Computed values

Calculations on GdTaON2 [Pna21] with Meep, on r²SCAN with the gap of HSE06 yield a wire-grid extinction ratio at 193 nm of 34.6 dB and a wire-grid transmittance at 193 nm of 25 %.

With Meep, on r²SCAN+D4 with the gap of HSE06, we obtain for HLa$_{2}$O$_{2}$P [Cmcm, no. 63] a wire-grid extinction ratio at 193 nm of 37.4 dB and a wire-grid transmittance at 193 nm of 22 %.

With Meep, on r²SCAN with the gap of VASP's G0W0 from r²SCAN, we obtain for CrMoNi$_{2}$O$_{8}$ [Amm2, no. 38] (gap: G0W0, wavelength: 193, period: 100, width: 30, height: 150) a wire-grid extinction ratio at 193 nm of 53.6 dB and a wire-grid transmittance at 193 nm of 28 %.

Calculations on GeSeS [I212121] with Meep, on r²SCAN with the gap of HSE06 yield a wire-grid extinction ratio at 193 nm of 27.1 dB and a wire-grid transmittance at 193 nm of 28 %.

With Meep, on r²SCAN+U with the gap of HSE06, we obtain for BiCu$_{2}$O$_{4}$ [P2/m, no. 10] a wire-grid extinction ratio at 193 nm of 24.5 dB and a wire-grid transmittance at 193 nm of 33 %.

With Meep, on r²SCAN+rVV10 with the gap of HSE06, we obtain for BiGeSbO5 [Cc] a wire-grid extinction ratio at 193 nm of 37.1 dB and a wire-grid transmittance at 193 nm of 21 %.

Calculations on Bi$_{2}$O$_{4}$Sr [C2/m, no. 12] with Meep, on r²SCAN with the gap of HSE06 yield a wire-grid extinction ratio at 193 nm of 29.9 dB and a wire-grid transmittance at 193 nm of 31 %.

Calculations on Ca$_{7}$O$_{12}$Pd$_{3}$ [C2, no. 5] with Meep, on r²SCAN with the gap of HSE06 yield a wire-grid extinction ratio at 193 nm of 43.1 dB and a wire-grid transmittance at 193 nm of 27 %.